First-principles data

Crystal; System; Theory; Remark; out-of-plane IR intensity per cell [km/mol]
Si(110) with adsorbed H covering the rest of the surface; band of the bend of SiH bonded to three Si (4 modes per cell) at the reacting site before the step GeH3* → GeH* + H2(g) (at two bonded surface atoms (Si-GeH3 and Si-H)), lateral cell size 1.3 nm²; rev-vdW-DF2; not checked against measurements; 1.3